{"formula": "Σ5 (310)[001] symmetric tilt coincidence-site-lattice boundary in CsCl-type NiAl with P occupying the Al site", "case": "one solute per 0.78 nm² of boundary area", "xc": "RPBE", "remark": "not checked against measurements", "energy change on moving the solute from a substitutional site in bulk NiAl to the most stable segregation site [eV]": -0.77}